| Crystal | Symmetry | Case | Functional | Remark | Result |
|---|---|---|---|---|---|
| hafnium zirconium niobium sulfide (HfZrNbS₆) | P312 | - | HSE06+D3(BJ) | - | theoretical band gap Eg 0.00 eV |
| Hf3PTe3 | P21/m | (010) surface, 3.8 Å film | hybrid DFT (HSE06) | doubtful | theoretical minimum direct band gap 0.362 eV |
| Heusler InAg₂Y | - | (1 1 0) facet, 4.9 Å thick | DFT (r2SCAN) | - | mean nearest-neighbour distance 2.920 angstrom; extent of the slab's atomic coordinates along the surface normal 3.048 angstrom; minimum nearest-neighbour distance 2.898 angstrom |
| Fe2GeO5 | Cmcm | (001) surface, 14.2 Å film | DFT (r2SCAN) | - | E_surf 1.16 J/m² |
| lithium vanadium oxide (LiVO₂) | I4₁/amd | neutral interstitial O, 32-atom supercell | DFT-PBEsol | doubtful: the cells may be in different spin or electronic states, so their differences needn't come from the stated change | largest single-site spin moment (m_max) 1.147 μ_B |
| Sr-Cu-Sn compound SrCuSn₂ | Cmcm | (0 0 1) facet, 9.0 Å thick | DFT (r2SCAN) | - | E_surf 0.72 J/m² |
| iron arsenide (FeAs) | - | (001) surface slab, film thickness ~9 Å | DFT (r2SCAN) | not the ground state | net magnetic moment μ 0.93 μB/atom |
| yttrium indium gallium nitride (YInGaN₃) | P2₁ | (1 0 0) facet, 10.6 Å thick | DFT (r2SCAN) | - | E_surf 1.64 J/m² |
| stannite CdCu₂SiTe₄ | I4̄2m | Ir substitutional on Cd, site fraction 1/4 | DFT (r2SCAN) | - | a-axis lattice constant 6.130 angstrom; cell parameter along the c axis 11.69 angstrom; average of the 4 shortest interatomic distances from the doping site 2.570 angstrom; ΔV_atom/V_atom -1.997 % |
| Y-Sc-Cu compound YSc₂Cu | Cmcm | neutral Sc-on-Y antisite defect, 32-atom supercell | rMS-RPBEl | - | density of states within about 0.4 eV of the Fermi energy 1.062 states/eV per atom |
| lanthanum nickel germanide (LaNi₄Ge₂) | I4/mcm | (1 0 1) facet, 10.5 Å thick | DFT-PBEsol | - | E_surf 1.63 J/m² |
| Nb5Cr | Cmmm | neutral Cr vacancy, 24-atom cell, Cr-rich | DFT (r2SCAN) | - | E_f 1.85 eV |
| GaAlPAs | P3m1 | (11-20) surface, 5.9 Å film | PBEsol+D3 | - | electron affinity χ 4.63 eV |
| V3Mo3Si2 | R32 | (10-10) surface, 7.8 Å film | DFT (r2SCAN) | - | E_surf 2.96 J/m² |
| calcium nickel oxide (CaNi₄O₈) | R3̄m | P substitutional on O (site 2 of 2), P doping level: 12.5% | PBEsol+U | doubtful: the cells may differ in a second way, such as a distortion that only some of them made, so their differences needn't come from the stated change | largest single-site spin moment (m_max) 0.851 μ_B |
| TcF₂Cl₂ | Cmmm | neutral Tc vacancy, 30-atom supercell | r2SCAN+SOC | - | density of states within about 0.4 eV of the Fermi energy 0.654 states/eV per atom |
| lanthanum iron palladium oxide (La₂FePdO₆) | R3̄ | (112̄0) facet, 11.3 Å thick | hybrid DFT (HSE06) | not the ground state; doubtful | theoretical band gap Eg 0.31 eV |
| Co-Ni compound Co₄Ni₅ | I4/mmm | (1 0 0) facet, 11.0 Å thick | r2SCAN+rVV10 | doubtful: it includes the strain energy of another functional's geometry | E_surf 2.90 J/m² |
| Sn₃ZrS₅Te₃ | P3m1 | - | r2SCAN+SOC | - | density of states within about 0.4 eV of the Fermi energy 0.210 states/eV per atom |
| Nb-Pd compound NbPd₂ | I4/mmm | (1 1 0) facet, 4.7 Å thick | HSEsol | - | theoretical band gap Eg 0.00 eV |
| lanthanum iridium telluride (La₆IrTe₂) | P31m | - | hybrid DFT (HSE06) | - | density of states within about 0.4 eV of the Fermi energy 0.812 states/eV per atom |
| Sc₂AsO | R3̄m | - | DFT-PBEsol | - | formation energy per atom -2.03 eV atom⁻¹ |
| Pd-Ag-Al-Ga compound Pd₆AgAlGa | Fmm2 | - | DFT (r2SCAN) | - | transverse acoustic velocity vT in polycrystalline form 2.087 km s⁻¹; Debye temperature from elastic wave velocities 284.9 K |
| orthorhombic InLaO₃ | Pnma | P substitutional on O (4-fold site), site fraction 1/24 | DFT (LDA) | - | total spin magnetic moment of the cell 1 μ_B; largest single-site spin moment (m_max) 0.719 μ_B |
| Nb-Rh-Ni compound Nb₂Rh₃Ni₃ | Pmmm | neutral O in an interstitial position, supercell size: 32 atoms, reference: pure elements | hybrid DFT (HSE06) | doubtful: it includes the strain energy of another functional's geometry | E_f 3.15 eV |
| Ir2Bi2TeS | P21 | - | PET-OMAD-S (machine-learned potential) | - | G_VRH 69.41 GPa; Hill Young's modulus EH 176.1 GPa; maximum zone-centre phonon frequency ω_max of the modelled cell 297.6 cm⁻¹; IrBiTe–IrBiS mixing energy (P213 endmembers as reference) 58.35 meV per atom; isotropic Poisson ratio (VRH) 0.268; vL (polycrystal) 4.194 km s⁻¹ |
| Ca2Sn2Se3S | I4/mmm | - | hybrid DFT (HSE06) | - | CaSnS₂–CaSnSe₂ mixing energy (P4/mmm endmembers as reference) 3.937 meV per atom |
| CuRhSiS4 | Imma | - | HISS | - | theoretical max. energy gap near EF 2.116 eV; theoretical HOMO-LUMO energy gap ΔEHL 2.116 eV |
| tin germanide (SnGe₂) | Imma | (1 1 0) facet, 9.9 Å film with H-terminated surfaces | DFT-PBEsol | - | electron affinity χ 3.65 eV |
| Pb₄GeSe₅ | I4 | (1 1 0) facet, 13.4 Å thick | DFT (r2SCAN) | - | E_surf 0.26 J/m² |
| Al₆As₅Sb | C222 | - | DFT-PBEsol | - | theoretical max. energy gap near EF 1.095 eV; theoretical HOMO-LUMO energy gap ΔEHL 1.095 eV |
| Mn2Ge | P63/mmc | Fe substituting for Ge, 1 in 12 | r2SCAN+rVV10 | - | energy of substitution 1.01 eV |